First-principles data

ωB97X-D3(BJ) run on gas-phase proton-transfer reaction NbCl3I2 + HI → NbCl2I3 + HCl finished: Δ‡S at 298 K and 1 bar (singlet PES, referenced to separated reactants) = -155.0 J/(mol K), ΔZPE‡ (singlet, relative to separated reactants) = -2.7 kJ/mol
rev-vdW-DF2 run on α-cristobalite SiO2(101) with 4.9 single silanols per nm², band of the O-H stretch of weakly hydrogen-bonded OH bonded to Hf and Si (one mode per cell) at the reacting site after the step O-HfBr3* + H2S → O-HfBr2(SH)* + HBr (earlier: HfBr4 binds at O-H and loses Br as HBr), 1.6 nm² cell (remark: the product may have lower forms) finished: average length of the bonds undergoing the stretching vibration = 0.987 Å
RPBE//rev-vdW-DF2 run on elementary step Si3H8* → SiH3SiH2SiH2* + H* on the EtCp-precovered (3.4 per nm²) Si-terminated CoSi2(111) surface, slab area 1.49 × 10⁻¹⁴ cm² per cell (remark: the layer has a lower arrangement that the search missed; the barrier may be too high, as the path starts above the reactants' lowest state; the reactant is unbound in this method, so this means little) finished: activation energy (Ea) relative to the adsorbed reactant state = 2.44 eV
HSE06-D3(BJ)//r2SCAN+rVV10 run on H-terminated Ge(110) (one H per surface Ge atom), etch step (*Ge)(*GeH)GeI2 + HI(g) → (*Ge)GeI3 + *GeH2 (HI breaking the Ge-Ge chain bond; once the site has reacted with 1 HI), simulation box with 1.36 nm² in-plane area (remark: its k-points omit Γ, so the gap may be too wide) finished: calculated band gap of the thin slab before the reaction step, including surface states = 1.46 eV, pre-reaction highest occupied energy level of the slab with respect to vacuum = -5.58 eV, vacuum-referenced lowest unoccupied eigenvalue of the slab prior to the step = -4.13 eV
r²SCAN run on amorphous In-Zn oxide (In:Zn = 1:3), O atom (bonded to 1 In and 2 Zn; to 2 In and 2 Zn without the defect; 3.05 Å from the defect) at an O vacancy (charge 0; the missing O was bonded to 3 In and 1 Zn; nearest metals In at 1.8 Å, In at 2.0 Å, Zn at 2.5 Å, In at 2.7 Å and In at 3.5 Å) (remark: not checked against measurements; a learned potential made the glass; it may ionize in a larger cell; with the core hole its sign may differ) finished: initial-state contribution to the O 1s binding energy shift from the average over O atoms in the defect-free film = -0.80 eV, O 1s BE shift (initial state only, same atom, defective minus pristine) = -0.52 eV
rev-vdW-DF2 run on otherwise H-passivated (110) surface of Si, band of the antisymmetric Si-H stretch of SiH3 bonded to Ge (2 modes per cell) at the reacting site after the step Si2H6(g) → SiH3* + SiH3* (at two bonded surface atoms (bare Ge and bare Ge)), computational cell 1.3 nm² in area (remark: not checked against measurements; the product may have lower forms) finished: IIR per cell (E ⊥ surface) = 0.5 km/mol
r²SCAN run on amorphous In-Ga-Zn-O (In:Ga:Zn = 2:1:2), Zn atom (bonded to 4 O; 3.40 Å from the defect) at interstitial H (charge -1; as H on metal; nearest metals Ga at 1.6 Å, Ga at 1.9 Å, Zn at 3.1 Å, In at 3.1 Å and Ga at 3.4 Å) (remark: not checked against measurements; a learned potential made the glass; usually not the lowest form at this charge; includes a lasting rearrangement of the glass; without the cell's charged background, about 0.2 eV higher per unit of positive charge; with the core hole its sign may differ) finished: initial-state contribution to the Zn 1s binding energy shift from the average over Zn atoms in the defect-free film = 0.47 eV, Zn 1s BE shift (initial state only, same atom, defective minus pristine) = 0.44 eV
r²SCAN run on amorphous Ga-Zn oxide (Ga:Zn = 2:1), O atom (bonded to 2 Ga and 1 Zn; 3.82 Å from the defect) at an O vacancy holding two H (charge 0; as two H on metals; the missing O was bonded to 2 Ga and 1 Zn; nearest metals Ga at 1.7 Å, Ga at 1.9 Å, Zn at 2.0 Å, Zn at 3.0 Å and Ga at 3.1 Å) (remark: such values missed their lab check; a learned potential made the glass) finished: C_Q(¹⁷O) = 5.50 MHz, η (EFG) = 0.63
one-shot HSE06 on r2SCAN+rVV10 orbitals and geometries run on freestanding (101)-oriented monoclinic ZrO2 (P21/c) thin film with a thickness of 8 cation layers, 3 H2O adsorbed on each surface per 42 Å² cell (remark: not checked against measurements; sensitive to the arrangement of H; the k-mesh can miss a band edge) finished: EA (bulk band edge, mean of both faces) = 1.60 eV
r²SCAN run on amorphous In-Ga-Zn oxide (In:Ga:Zn = 1:3:2), O atom (bonded to 1 In and 2 Ga; 3.89 Å from the defect) at an O vacancy holding one H (charge -1; as H on metal; the missing O was bonded to 2 Ga and 1 Zn; nearest metals Ga at 1.6 Å, Zn at 1.7 Å, Ga at 1.9 Å, Ga at 2.9 Å and Zn at 3.4 Å) (remark: not checked against measurements; a learned potential made the glass; it may ionize in a larger cell; metals trap two of the electrons, and in HSE06 such forms are almost never as stable as charge +1; without the cell's charged background, about 0.2 eV higher per unit of positive charge; with the core hole its sign may differ) finished: initial-state contribution to the O 1s binding energy shift from the average over O atoms in the defect-free film = 0.03 eV, O 1s BE shift (initial state only, same atom, defective minus pristine) = -0.04 eV
r2SCAN with HSE06 band edges run on cubic aluminum phosphide, Pt(Al) (remark: a charge may not be stable) finished: upper limit of the stable charge-state range = 2 e, lowest value of q among the stable charge states = -2 e
DD-PBE0 on HSE06 geometries run on wurtzite AlN (P63mc), Ni on Al's site, charge +1, spin 1, about C3v symmetry, nucleus: N with 1 Ni at 1.89 Å and 3 Al at 1.90 to 1.94 Å, 1.89 Å from the atom with the most spin, mean of 3 alike (remark: may be spin-contaminated) finished: ¹⁴N isotropic hyperfine coupling constant = 10.9 MHz, nitrogen-14 anisotropic hyperfine parameter (A∥ − a)/2 = 4.40 MHz, ¹⁴N quadrupole coupling constant e²qQ/h = 1.82 MHz, spin density integrated over the atom's Voronoi cell = 0.199 electrons